DFT results

formula	symmetry	case	functional	remark	result
α-hafnium nitride bromide	-	electrons in the conduction band	r2SCAN+SOC	-	S at carrier concentration 1e+18 cm⁻³ and T = 600 K -556 μV/K; S at carrier concentration 1e+19 cm⁻³ and T = 600 K -357 μV/K; S at carrier concentration 1e+20 cm⁻³ and T = 600 K -161 μV/K; S at carrier concentration 1e+21 cm⁻³ and T = 600 K -24 μV/K
copper gallium sulfide	Pmn21, orthorhombic	free holes	HSE06+SOC	-	S at carrier concentration 1e+18 cm⁻³ and T = 600 K 586 μV/K; S at carrier concentration 1e+19 cm⁻³ and T = 600 K 390 μV/K; S at carrier concentration 1e+20 cm⁻³ and T = 600 K 196 μV/K; S at carrier concentration 1e+21 cm⁻³ and T = 600 K 40 μV/K
Mg2CaAs2	P-3m1, trigonal	free holes	HSE06+SOC	-	S at carrier concentration 1e+18 cm⁻³ and T = 600 K 524 μV/K; S at carrier concentration 1e+19 cm⁻³ and T = 600 K 330 μV/K; S at carrier concentration 1e+20 cm⁻³ and T = 600 K 167 μV/K; S at carrier concentration 1e+21 cm⁻³ and T = 600 K 75 μV/K
α-Ga4GeO8	-	electrons in the conduction band	HSE06+SOC	-	S at carrier concentration 1e+18 cm⁻³ and T = 600 K -426 μV/K; S at carrier concentration 1e+19 cm⁻³ and T = 600 K -233 μV/K; S at carrier concentration 1e+20 cm⁻³ and T = 600 K -81 μV/K
La4As2O4S5	P1	holes	HSE06+SOC	-	S at carrier concentration 1e+18 cm⁻³ and T = 600 K 709 μV/K; S at carrier concentration 1e+19 cm⁻³ and T = 600 K 510 μV/K; S at carrier concentration 1e+20 cm⁻³ and T = 600 K 311 μV/K; S at carrier concentration 1e+21 cm⁻³ and T = 600 K 106 μV/K
yttrium scandate	P63cm, hexagonal	free holes	r2SCAN+SOC	-	S at carrier concentration 1e+18 cm⁻³ and T = 600 K 767 μV/K; S at carrier concentration 1e+19 cm⁻³ and T = 600 K 569 μV/K; S at carrier concentration 1e+20 cm⁻³ and T = 600 K 373 μV/K; S at carrier concentration 1e+21 cm⁻³ and T = 600 K 188 μV/K
LaWBO6	P21	holes	r2SCAN+SOC	-	S at carrier concentration 1e+18 cm⁻³ and T = 600 K 824 μV/K; S at carrier concentration 1e+19 cm⁻³ and T = 600 K 625 μV/K; S at carrier concentration 1e+20 cm⁻³ and T = 600 K 427 μV/K; S at carrier concentration 1e+21 cm⁻³ and T = 600 K 233 μV/K
TbTlTe2	R-3m, rhombohedral	free holes	r2SCAN+SOC	The undoped crystal's own electrons and holes change the coefficient by 10 μV/K or more up to 10¹⁸ per cm³ at 900 K, and the second set's often at heavier doping and lower temperature too. Those values hang on the gap, and on giving electrons and holes the same relaxation time. r2SCAN usually makes a gap too narrow. In the DFT code and without spin-orbit coupling, HSE06 gives these bands a gap of 0.94 eV	S at carrier concentration 1e+18 cm⁻³ and T = 600 K 374 μV/K; S at carrier concentration 1e+19 cm⁻³ and T = 600 K 193 μV/K; S at carrier concentration 1e+20 cm⁻³ and T = 600 K 67 μV/K